* VTi<sub>2</sub>O<sub>4</sub> (Imma, No. 74): r2SCAN meta-GGA density 4.55 g/cm³, cohesive energy 6.47 eV/atom, states at Fermi level 0.275 per eV per atom
* SmYO2Br2 (Pmma): r2SCAN meta-GGA density 5.56 g/cm³, energy above competing phases 1 meV/atom